Relaxed structures from a DFT study of interstitial C in GeSi3 (P-4m2)

They can include metastable forms and reference structures, such as a clean host or a free molecule. Learned potentials proposed many of the starting structures, and made any amorphous part.

A periodic cell (CGe12Si36, charge -1, net moment 1 μB), relaxed in DD-RSH-CAM with forces of up to 0.11 eV/Å left:
49
Lattice="-3.8855 -7.7711 -5.4926 3.8855 -7.7711 5.4926 -7.7711 3.8855 5.4926" pbc="T T T"
Si -1.959 -5.867 -2.76
Si -5.788 -5.836 -2.781
Si -5.775 -7.778 -1.476
Si -1.955 -7.796 -1.457
Si -1.871 -11.449 -1.375
Si -5.823 -3.915 -1.41
Si -1.879 -4.026 -1.325
Ge -7.7 -7.714 -0.076
Ge -0.056 -7.877 -0.005
Ge -3.869 -7.812 -0.013
Ge -7.792 -3.881 -0.012
Ge -3.881 -3.942 0.012
Ge 0.067 -4.074 0.156
Si -0.001 -13.618 1.335
Si -0.062 -1.958 1.296
Si -3.768 -9.767 1.375
Si -3.936 -5.877 1.405
Si -7.776 -5.817 1.393
Si -7.779 -1.954 1.414
Si 0.084 -9.767 1.467
Si -3.928 -2.035 1.464
Si -0.052 -6.114 1.566
Si -5.668 -9.714 2.726
C 1.216 -6.664 2.719
Si -9.773 -5.766 2.655
Si -1.941 -1.985 2.733
Si 1.989 -9.867 2.826
Si -1.872 -9.747 2.763
Si -2.03 -5.875 2.775
Si -5.85 -5.825 2.765
Si -5.858 -1.988 2.797
Si 1.679 -7.879 3.956
Si -5.857 -11.653 4.058
Si -5.819 -7.777 4.072
Si -1.963 -7.811 4.12
Si -5.851 -3.906 4.145
Si -1.949 -3.918 4.089
Si -5.833 -0.035 4.118
Ge 3.738 -7.729 5.327
Ge -3.902 -7.777 5.513
Ge -7.73 -7.741 5.515
Ge -3.881 -3.882 5.542
Ge 0.033 -3.949 5.463
Ge -0.057 -7.875 5.58
Si -3.613 -1.854 6.795
Si 0.015 -5.881 6.899
Si -3.875 -5.843 6.933
Si -1.926 -5.852 8.258
Si -5.205 -1.655 8.417

A periodic cell (CGe12Si36, charge -2), relaxed in DD-RSH-CAM with forces of up to 0.14 eV/Å left:
49
Lattice="-3.8855 -7.7711 -5.4926 3.8855 -7.7711 5.4926 -7.7711 3.8855 5.4926" pbc="T T T"
Si -5.767 -5.84 -2.814
C -2.027 -7.784 -2.483
Si -1.943 -11.382 -1.49
Si -5.731 -7.801 -1.483
Si -1.936 -4.351 -1.489
Si -5.776 -3.91 -1.471
Si -1.962 -7.139 -0.802
Ge -7.724 -3.916 -0.09
Ge -3.863 -11.646 -0.039
Ge -3.835 -3.983 -0.044
Ge -3.986 -7.789 0.205
Ge 0.065 -7.749 0.227
Si -0.061 -13.59 1.185
Si -0.053 -2.058 1.23
Si -7.725 -1.923 1.239
Si -7.763 -5.872 1.291
Si -3.847 -1.99 1.328
Si -3.916 -9.788 1.461
Si 0.097 -9.77 1.473
Si -3.968 -5.801 1.5
Si 0.082 -5.746 1.478
Si -9.743 -2.211 2.361
Si -9.758 -5.625 2.498
Si -1.909 -9.727 2.718
Si -1.925 -5.795 2.723
Si -5.829 -1.96 2.657
Si -1.899 -1.987 2.688
Si -5.874 -9.742 2.752
Si -5.916 -5.78 2.775
Si 1.98 -5.657 2.807
Si 1.997 -9.865 2.861
Si 1.937 -7.762 3.949
Si -5.848 -7.762 4.037
Si -1.91 -7.753 4.017
Si -5.802 -0.017 3.98
Si -5.852 -11.687 4.065
Si -1.963 -3.882 4.085
Si -5.928 -3.842 4.1
Ge 0.036 -7.788 5.435
Ge 3.815 -7.843 5.408
Ge -7.803 -7.681 5.417
Ge -3.864 -7.727 5.399
Ge -7.775 -0.116 5.357
Ge -3.826 -0.033 5.375
Ge -3.94 -3.894 5.478
Si 0.043 -5.846 6.839
Si -3.918 -5.843 6.881
Si -3.91 -1.927 6.86
Si -1.928 -5.825 8.164

A periodic cell (CGe12Si36, charge +2), relaxed in DD-RSH-CAM with forces of up to 0.11 eV/Å left:
49
Lattice="-3.8855 -7.7711 -5.4926 3.8855 -7.7711 5.4926 -7.7711 3.8855 5.4926" pbc="T T T"
C -3.888 -7.776 -4.386
Si -3.868 -6.027 -3.853
Si -5.902 -5.835 -2.652
Si -1.931 -11.722 -1.414
Si -1.933 -7.76 -1.356
Si -5.839 -3.856 -1.396
Si -1.961 -3.826 -1.389
Si -5.855 -7.764 -1.333
Ge -3.881 -7.736 0.01
Ge -7.774 -3.879 0.043
Ge -3.904 -3.883 0.02
Ge -0.005 -3.663 -0.008
Si -0.031 -9.824 1.312
Si -3.839 -9.7 1.345
Si -0.051 -5.731 1.313
Si -7.775 -5.826 1.423
Si -3.896 -5.819 1.424
Si -7.763 -1.915 1.401
Si -3.888 -1.948 1.419
Si -0.011 -1.752 1.641
Si -5.793 -9.648 2.63
Si -1.925 -9.725 2.714
Si -1.937 -5.829 2.724
Si -5.838 -5.833 2.763
Si -5.836 -1.924 2.757
Si -9.636 -5.826 2.853
Si -9.619 -1.926 2.853
Si -2.029 -1.935 2.858
Si -5.588 -11.647 3.846
Si 1.714 -7.791 3.831
Si -1.913 -7.781 4.041
Si -5.816 -7.797 4.072
Si -5.839 -3.878 4.069
Si -1.943 -3.918 4.088
Si -5.828 0.032 4.079
Ge -3.859 -7.786 5.447
Ge -7.757 -8.013 5.478
Ge -0.002 -7.797 5.496
Ge -7.756 -3.892 5.499
Ge -3.899 -3.894 5.468
Ge 0.011 -3.88 5.463
Ge -3.925 0.013 5.523
Si -3.872 -5.845 6.833
Si 0.059 -5.83 6.832
Si -3.889 -1.958 6.855
Si -5.85 -5.906 8.107
Si -1.901 -5.882 8.133
Si -5.873 -1.902 8.118
Ge -3.882 -3.873 10.213

A periodic cell (CGe12Si36, charge +4), relaxed in DD-RSH-CAM:
49
Lattice="-3.8855 -7.7711 -5.4926 3.8855 -7.7711 5.4926 -7.7711 3.8855 5.4926" pbc="T T T"
Si -1.961 -9.705 -2.768
Si -5.596 -5.837 -2.773
Si -1.986 -5.817 -1.91
Si -1.953 -11.661 -1.411
Si -5.824 -7.759 -1.391
Si -5.77 -3.904 -1.413
Si -1.952 -8.02 -1.133
Si -1.945 -3.638 -1.116
Ge -7.783 -3.962 -0.139
Ge -3.97 -7.787 0.096
Ge 0.069 -7.797 0.099
Ge -3.965 -3.835 0.121
Ge 0.077 -3.847 0.11
Si 0.217 -13.62 1.209
Si -7.933 -1.962 1.213
Si -7.806 -5.823 1.383
Si -3.876 -9.774 1.474
Si 0.026 -9.783 1.479
Si -3.886 -5.815 1.478
Si 0.006 -5.827 1.468
Si -4.013 -1.877 1.513
Si -0.05 -1.886 1.482
C -9.679 -1.959 1.813
Si -5.861 -9.716 2.701
Si -5.874 -5.796 2.696
Si -6.048 -1.924 2.736
Si -1.923 -9.718 2.764
Si -1.936 -5.819 2.768
Si -2.01 -1.93 2.773
Si -5.831 -11.698 3.994
Si -5.842 -7.751 4.005
Si -1.904 -7.769 4.099
Si 1.938 -7.788 4.074
Si -5.872 -3.881 4.072
Si -1.942 -3.885 4.12
Si -5.87 0.022 4.074
Ge -7.747 -7.708 5.401
Ge -3.908 -7.711 5.367
Ge -3.917 -3.882 5.444
Ge -3.913 0.009 5.439
Ge 0.025 -7.774 5.486
Ge 0.014 -3.891 5.483
Si -3.844 -5.846 6.873
Si 0.158 -5.845 6.921
Si -3.904 -1.945 6.873
Si -1.867 -5.852 8.145
Si -5.774 -5.846 8.217
Si -5.807 -1.944 8.236
Ge -3.861 -3.968 10.88

A periodic cell (CGe12Si36, net moment 2 μB), relaxed in DD-RSH-CAM with forces of up to 0.18 eV/Å left:
49
Lattice="-3.8855 -7.7711 -5.4926 3.8855 -7.7711 5.4926 -7.7711 3.8855 5.4926" pbc="T T T"
Si -3.97 -6.118 -3.987
C -2.69 -6.629 -2.779
Si -5.93 -5.891 -2.733
Si -2.174 -7.866 -1.532
Si -1.865 -11.754 -1.355
Si -5.869 -7.828 -1.409
Si -5.82 -3.919 -1.448
Si -1.887 -3.671 -1.35
Ge -3.966 -7.862 0.042
Ge -3.876 -3.954 -0.032
Ge -7.757 -3.915 -0.007
Si -0.031 -9.742 1.299
Si 0.01 -5.877 1.322
Si -7.496 -1.895 1.257
Si -3.907 -9.797 1.416
Si -7.755 -5.854 1.413
Si -3.873 -5.89 1.387
Si -3.794 -1.992 1.351
Si 0.066 -2.017 1.417
Si -9.285 -1.381 2.569
Si -5.845 -9.753 2.746
Si -1.932 -9.751 2.698
Si -5.813 -5.869 2.746
Si -1.902 -5.832 2.678
Si -5.69 -1.959 2.722
Si -1.89 -1.987 2.724
Si -9.681 -5.955 2.772
Si -1.883 -7.773 3.977
Si 1.931 -7.755 4.026
Si -5.842 -3.905 4.045
Si -5.808 -0.012 4.045
Si -5.833 -11.679 4.088
Si -5.812 -7.822 4.091
Si -1.932 -3.92 4.055
Ge -7.885 -3.881 5.329
Ge -3.796 -7.732 5.387
Ge -7.805 3.75 5.44
Ge 0.009 -7.813 5.451
Ge -3.891 -3.902 5.462
Ge 0.016 -3.936 5.465
Ge -7.715 -0.015 5.487
Ge -3.905 -0.022 5.496
Ge -7.68 -7.952 5.619
Si -0.043 -5.875 6.856
Si -3.884 -5.841 6.864
Si -3.892 -1.969 6.88
Si -5.861 -5.754 8.159
Si -1.954 -5.837 8.222
Si -5.835 -1.95 8.204

A periodic cell (CGe12Si36), relaxed in DD-RSH-CAM:
49
Lattice="-3.8855 -7.7711 -5.4926 3.8855 -7.7711 5.4926 -7.7711 3.8855 5.4926" pbc="T T T"
Si -3.943 -6.141 -3.912
C -2.665 -6.678 -2.743
Si -5.932 -5.872 -2.733
Si -2.178 -7.923 -1.546
Si -5.851 -7.819 -1.406
Si -5.84 -3.911 -1.439
Si -1.912 -3.646 -1.414
Si -1.874 -11.807 -1.348
Ge -0.126 -7.782 -0.173
Ge -3.878 -3.953 -0.058
Ge -3.94 -7.879 0.044
Ge -7.774 -3.881 0.009
Ge -0.033 -0.112 -0.031
Si -0.04 -9.738 1.288
Si -0.002 -5.875 1.306
Si -3.795 -2.004 1.348
Si -7.497 -1.852 1.254
Si -3.923 -9.804 1.426
Si -3.865 -5.888 1.364
Si -7.752 -5.836 1.402
Si 0.064 -2.026 1.416
Si -1.941 -9.748 2.7
Si -5.806 -5.855 2.727
Si -1.907 -5.834 2.672
Si -1.885 -1.978 2.724
Si -5.685 -1.944 2.726
Si -9.278 -1.5 2.653
Si -5.849 -9.754 2.762
Si -9.668 -6.001 2.768
Si -1.879 -7.773 3.984
Si 1.935 -7.771 4.038
Si -5.843 -3.9 4.04
Si -1.924 -3.913 4.042
Si -5.801 -0.001 4.048
Si -5.845 -11.672 4.106
Si -5.814 -7.805 4.084
Ge -3.8 -7.687 5.382
Ge -3.882 -3.867 5.445
Ge 0.008 -7.817 5.461
Ge 0.008 -3.942 5.474
Ge -7.732 -0.015 5.454
Ge -3.891 -0.007 5.493
Ge -7.678 -7.96 5.617
Si -3.873 -5.797 6.849
Si -0.05 -5.876 6.861
Si -3.888 -1.952 6.883
Si -5.857 -5.721 8.126
Si -1.958 -5.825 8.224
Si -5.842 -1.981 8.196

A periodic cell (CGe12Si36, charge -1, atomic moments summing to 0.4 μB), relaxed in r2SCAN with forces of up to 0.14 eV/Å left:
49
Lattice="-3.8855 -7.7711 -5.4926 3.8855 -7.7711 5.4926 -7.7711 3.8855 5.4926" pbc="T T T"
Si -3.94 -6.11 -3.932
C -2.674 -6.66 -2.776
Si -1.9 -9.859 -2.672
Si -5.915 -5.882 -2.716
Si -2.207 -7.874 -1.534
Si -5.859 -7.817 -1.368
Si -5.828 -3.924 -1.403
Si -1.867 -3.688 -1.368
Si -1.895 -11.789 -1.329
Ge -0.147 -7.746 -0.161
Ge -7.785 -7.778 0.035
Ge -7.764 -3.877 0.041
Ge -3.85 -3.945 -0.028
Ge -0.052 -0.102 -0.006
Ge 0.056 -11.842 0.141
Ge -3.948 -7.872 0.081
Si -0.05 -9.74 1.312
Si -0.002 -5.851 1.325
Si -7.506 -1.854 1.299
Si -3.871 -5.88 1.399
Si -7.761 -5.834 1.437
Si -3.77 -1.993 1.378
Si -3.922 -9.798 1.46
Si 0.083 -1.996 1.459
Si -1.939 -9.755 2.739
Si 1.92 -5.865 2.735
Si -1.903 -5.834 2.704
Si -5.674 -1.938 2.724
Si -5.855 -9.76 2.79
Si -5.811 -5.852 2.766
Si -1.869 -1.978 2.76
Si -9.089 -1.654 2.921
Si -1.888 -7.771 4.016
Si 1.929 -7.79 4.046
Si -5.851 -11.678 4.143
Si -5.829 -7.809 4.119
Si -5.855 -3.88 4.061
Si -1.932 -3.917 4.083
Si -5.809 -0.004 4.082
Ge -3.81 -7.719 5.413
Ge 0.011 -7.813 5.482
Ge -3.9 -3.882 5.479
Ge 0 -3.942 5.514
Ge -7.725 0.03 5.514
Si -0.05 -5.881 6.898
Si -3.894 -5.82 6.878
Si -3.899 -1.96 6.909
Si -5.877 -5.767 8.167
Si -1.969 -5.83 8.254
